DFT results

cubic NbSi [F-43m, #216]; MACE-MPA-0 (machine-learned potential); E_form: 0.79 eV per atom
tetragonal CaHfNb2O8 [I-4m2, #119]; HSE06; density ρ: 5.412 g/cc; average nearest-neighbor distance: 1.896 Å; lattice constant a: 7.110 Å; c-axis length: 6.462 Å; avg. NN distance at the Hf site (8 neighbors): 2.238 Å
tetragonal Sr2PtCd3Ga4 [P-4m2, #115], lattice parameters set to Sr2PtZn3Ga4 values; HSE06; electronic DOS in a window of about ±0.2 eV centered on the Fermi energy: 0.342 states/eV per atom
Mn2C [Pnnm]; PBEsol; total magnetic moment per atom: 0.97 μB/atom